DFT results

Formula & Symmetry & Case & Functional & Remark & Result \\
\hline
ZnO (zinc(II) oxide) & - & zinc-site silver (AgZn), charge +1, spin 1, about Cs symmetry, nucleus: Zn with 4 O at 1.95 to 1.99 Å, 3.17 Å from the atom with the most spin, mean of 2 alike & r2SCAN on HSE06 geometries & - & C$_Q$(⁶⁷Zn) 7.67 MHz; net spin within the atom's Voronoi cell 0.011 electrons \\
α-aluminum oxide & - & magnesium–hydrogen defect pair (Mg$_{Al}$–H$_{i}$), charge +2, C1 symmetry, local vibrational mode: the 2nd highest of 3, a bend or wag of H across its bond to O & PBEsol at r2SCAN's lattice & - & harmonic frequency ω 1256 cm⁻¹ \\
the reaction WCl6* + Zn* → WCl5* + ZnCl* on W(110) & - & - & RPBE//rev-vdW-DF2 & this method puts whole depositions too far uphill & reaction energy at infinite separation of the adsorbed species -2.79 eV \\
missing O atom with H added, near the boundary of amorphous SiO$_2$ on amorphous InGaZnO$_4$ (model 2) & - & 1.8 Å into the amorphous SiO2 from interface 2 & r2SCAN & one site in one model; includes a wider rearrangement of the stack; not checked against measurements & E$_{bind}$ (> 0 if bound) relative to interstitial H 5.0 Å into amorphous SiO$_2$, E$_F$ at CBM (a-InGaZnO$_4$) 0.94 eV \\
amorphous InGaZnO$_4$ & - & Ga atom (neighbours O at 1.89, 1.90, 1.98 and 2.08 Å; H at 1.69 Å; nearest metal Ga at 3.09 Å; 1.69 Å from the defect) at an O vacancy holding two H (charge +2; as one H on metal and a hydroxyl; the missing O was bonded to 1 In and 2 Ga; nearest metals Ga at 1.9 Å, Ga at 2.1 Å, In at 2.3 Å, Zn at 2.9 Å and Zn at 3.1 Å) & LAK on r2SCAN geometries & such values missed their lab check; a learned potential made the glass; includes a lasting rearrangement of the glass & ⁷¹Ga C_Q 23.4 MHz; quadrupolar asymmetry parameter η$_Q$ 0.56 \\
cluster of 6 Mo atoms on a single layer of 1T-HfS$_2$ & - & unreacted with the surface & PBEsol & the same calculation in r2SCAN+rVV10 missed its lab check; rests on an intact structure that is metastable against reacting with the surface; the flat form isn't level & energy of the heaped or upright form less the flat-lying form -1.87 eV \\
single aluminum atom adsorbed on the La-terminated (111) facet of Al$_2$La in the C15 phase & - & ideal cut & RPBE & the same calculation in r2SCAN missed its lab check on pure metals' adatoms; another, rearranged cut of this plane is lower; this ideal face wouldn't be stable in equilibrium & activation energy for migration 0.40 eV; diffusion activation energy including the defect formation energy, for the stoichiometric crystal at 300 °C 1.33 eV \\
SiH3Cl adsorbed on Si-terminated MnP-type RhSi(011) (axes b < a < c) & - & - & optB88-vdW//rev-vdW-DF2 & the same calculation in rev-vdW-DF2 missed its lab check on binding energies; some starts fell apart, so it may be short-lived & adsorption free energy in the harmonic approximation at 200 °C and 10 Pa 0.60 eV; adsorption free energy in the harmonic approximation at 300 °C and 10 Pa 0.84 eV; adsorption free energy in the harmonic approximation at 400 °C and 10 Pa 1.07 eV \\
disordered RuO$_2$ layer on Ru(0001), with 3.8 OH per nm² (a model of ruthenium's native oxide) & - & tricarbonyl(trimethylenemethane)ruthenium adsorbed on a full inhibitor layer of (dimethylamino)trimethylsilane (bound by SiMe3(NMe2) + H* → SiC3H9* + C2H7N; 2.5 per nm²), less one molecule per cell,, 1.57 nm² cell & r2SCAN+rVV10 & not checked against measurements; one patch of a glass that a learned potential made & energy of molecular adsorption, with negative values meaning bound -0.70 eV \\
SiO$_2$ (silicon dioxide) & P3$_1$21 & α-quartz structure, in shear on (11-20) along [0001], other stresses relaxed & RPBE & not checked against measurements; the functionals may not fail in the same way; the indices depend on the axes' setting, which may be turned 180° about c from the usual one; the crystal gives way abruptly & engineering shear strain at peak shear stress 31.5 % \\
Si(110) with a monolayer of F (one on each outermost Si atom) & - & etch step (*Si)(*SiF)SiF2 + HF(g) → (*SiF)SiF3 + *SiH (HF breaking the Si-Si back bond; once the site has reacted with 1 F2), 1.25 nm² cell & r2SCAN+rVV10 & - & change in outward dipole moment per cell from the initial surface to the adsorbed products -0.04 e Å \\
reaction 3/2 Zn(C2H5)2(g) + 1/2 [IrCl3]2(g) → Ir(s) + 3/2 ZnCl2(g) + 3/2 C2H4(g) + 3/2 C2H6(g) & - & - & optB88-vdW//rev-vdW-DF2 & this method missed its lab check, putting depositions too far uphill & ΔE$_{rxn}$ (electronic) -4.02 eV; Gibbs free energy change at 200 °C for gaseous reactants and products each at 1 bar -5.59 eV; Gibbs free energy change at 300 °C for gaseous reactants and products each at 1 bar -5.90 eV; Gibbs free energy change at 400 °C for gaseous reactants and products each at 1 bar -6.20 eV \\
third transition state in the aqueous cleavage of the Si-N bond of Si(NH2)(OH)2-NHSiH3 (a cluster model of silicon nitride) by F⁻ & - & 3 further explicit waters, etchant at 1 mol/L, associative path; at this point: H transfer & ωB97M-V/SMD//B3LYP-D4 & - & Si–N(leaving group) Wiberg bond index 0.33; q$_{IAO}$(central Si) 1.83 e; IAO partial charge of the leaving nitrogen atom -0.96 e \\
outward hopping of atomic O at the Ru(0001) facet & - & the most weakly bound atom of an adsorbed layer of 5.2 O atoms/nm² (3 per cell), with the others left on the surface, from its most stable site 2.15 to 4.3 Å deep to that up to 2.15 Å deep & BEEF-vdW + harmonic transition-state theory on rescaled rev-vdW-DF2 geometries and vibrations & not checked against measurements & log₁₀[k(200 °C)/s⁻¹] -1.5; log₁₀[k(300 °C)/s⁻¹] 1.1; log₁₀[k(400 °C)/s⁻¹] 2.9 \\
gaseous SiMe2(NEt2) & - & name: (diethylamido)dimethylsilicon & binary-encounter-Bethe (BEB) theory on Hartree-Fock orbitals with an ωB97M-V threshold & not checked against measurements & ⟨σ$_{ion}$ v⟩ for Maxwellian electrons at kT_e = 2 eV 1.2e-15 m³/s; ⟨σ$_{ion}$ v⟩ for Maxwellian electrons at kT_e = 3 eV 6e-15 m³/s; ⟨σ$_{ion}$ v⟩ for Maxwellian electrons at kT_e = 5 eV 3.2e-14 m³/s; ⟨σ$_{ion}$ v⟩ for Maxwellian electrons at kT_e = 10 eV 1.5e-13 m³/s \\
monoclinic hafnia & - & tantalum interstitial (Ta$_{i}$), net spin 0 μB at charge +5 and 1 μB at charge +4 & HSE06 & the same atoms are lower as another defect; an unsure charge correction; from an extrapolated curve; such barriers missed their lab check, and real ones can be far lower & electron capture barrier E$_b$ (classical, CCD, initial charge state q = +5) 1.84 eV \\